Computed values

At the LDA level, BaCoF4 (Cmc2_1) (-0.5% biaxial strain parallel to (001)) shows a net spin moment of 0.50 μ_B/atom.
At the PBE level, CuFeOS (P3m1) (remark: not the ground state) shows a net spin moment of 1.09 μ_B/atom.
According to PBEsol, Nb2O8TiV (Cm) (biaxially strained by -2.4% in the (001) plane, cell otherwise fixed) has a net spin moment of 0.17 μ_B/atom.
According to r2SCAN, Ca2CrNiO5 (Ima2) has a net spin moment of 0.44 μ_B/atom.